{"compound": "Ag4AsI", "space_group": "No. 139", "system": "same cell size and shape as Na4AsI", "method": "PBE", "⟨d_NN⟩ [angstrom]": 3.176, "mean Ag-site bond distance (CN = 8) [angstrom]": 3.314}
{"compound": "MgCd3Zn2Te6", "space_group": "P3m1", "system": "+2% biaxial strain in the (0001) plane, other dimensions held", "method": "PBEsol", "⟨d_NN⟩ [angstrom]": 2.757, "shortest Cd nearest-neighbour distance [angstrom]": 2.817, "maximum first-shell Cd–neighbour separation r_max [angstrom]": 2.831}
{"compound": "Rb2PbSnI6", "space_group": "No. 123", "system": "same cell size and shape as Cs2PbSnI6", "method": "PBE", "⟨d_NN⟩ [angstrom]": 3.419, "mean Rb-site bond distance (CN = 12) [angstrom]": 4.495}
{"compound": "PbCdSe2", "space_group": "No. 140", "system": "same cell size and shape as PbCdTe2", "method": "r²SCAN", "⟨d_NN⟩ [angstrom]": 2.954, "mean Se-site bond distance (CN = 2) [angstrom]": 2.767}
{"compound": "Mo2VReS8", "space_group": "No. 25", "system": "(010) biaxial strain, ε_∥ = +3%, ε_⊥ = 0", "method": "PBE+D3(BJ)", "⟨d_NN⟩ [angstrom]": 2.385, "shortest S nearest-neighbour distance [angstrom]": 2.362, "maximum first-shell S–neighbour separation r_max [angstrom]": 2.429}
{"compound": "TiWRu2", "space_group": "Pmma", "system": "on the lattice of TiTaRu2", "method": "PBE", "⟨d_NN⟩ [angstrom]": 2.632, "mean W-site bond distance (CN = 14) [angstrom]": 2.915}
{"compound": "W2MoN3", "space_group": "No. 44", "system": "(001) biaxial strain, ε_∥ = +2.4%, ε_⊥ = 0", "method": "r²SCAN", "⟨d_NN⟩ [angstrom]": 2.182, "shortest W nearest-neighbour distance [angstrom]": 2.161, "maximum first-shell W–neighbour separation r_max [angstrom]": 2.269}
{"compound": "AuInO2", "space_group": "No. 166", "system": "ε = -3% along [11-20], all other strain components zero", "method": "r²SCAN", "⟨d_NN⟩ [angstrom]": 2.071, "shortest In nearest-neighbour distance [angstrom]": 2.158, "maximum first-shell In–neighbour separation r_max [angstrom]": 2.179}
{"compound": "lutetium scandate", "space_group": "No. 156", "system": "same cell size and shape as GdScO3", "method": "PBEsol", "⟨d_NN⟩ [angstrom]": 2.175, "mean Lu-site bond distance (CN = 7) [angstrom]": 2.324}
{"compound": "GaNbC2", "space_group": "No. 186", "system": "same cell size and shape as GaVC2", "method": "PBE", "⟨d_NN⟩ [angstrom]": 1.973, "mean Nb-site bond distance (CN = 4) [angstrom]": 2.006}
{"compound": "ordered Zr0.5Ti0.5Si2", "space_group": "No. 22", "system": "ε = +2.4% along [100], all other strain components zero", "method": "PBE", "⟨d_NN⟩ [angstrom]": 2.620, "shortest Ti nearest-neighbour distance [angstrom]": 2.654, "maximum first-shell Ti–neighbour separation r_max [angstrom]": 3.313}
{"compound": "ordered Zr0.5Ti0.5SnSe4", "system": "sheet", "method": "PBEsol", "⟨d_NN⟩ [angstrom]": 2.597, "thickness d from the bottommost to the topmost atom [angstrom]": 3.201, "a-axis length [angstrom]": 6.442, "cell length b [angstrom]": 7.500, "mean Se-site bond distance (CN = 3) [angstrom]": 2.669}
{"compound": "OsAs2", "space_group": "No. 58", "system": "same cell size and shape as CoAs2", "method": "PBE", "⟨d_NN⟩ [angstrom]": 2.339, "mean Os-site bond distance (CN = 6) [angstrom]": 2.394}
{"compound": "rutile hafnium oxide", "system": "(001) biaxial strain, ε_∥ = +2%, ε_⊥ = 0", "method": "PBE", "⟨d_NN⟩ [angstrom]": 2.110, "shortest O nearest-neighbour distance [angstrom]": 2.110, "maximum first-shell O–neighbour separation r_max [angstrom]": 2.144}
{"compound": "Mg2MoN2Br", "space_group": "No. 187", "system": "same cell size and shape as Mg2MoN2Cl", "method": "PBEsol", "⟨d_NN⟩ [angstrom]": 2.160, "mean Br-site bond distance (CN = 2) [angstrom]": 2.432}
{"compound": "Hf2TiMoN4", "space_group": "No. 160", "system": "(11-20) biaxial strain, ε_∥ = +2.25%, ε_⊥ = 0", "method": "PBE", "⟨d_NN⟩ [angstrom]": 2.215, "shortest Mo nearest-neighbour distance [angstrom]": 2.217, "maximum first-shell Mo–neighbour separation r_max [angstrom]": 2.286}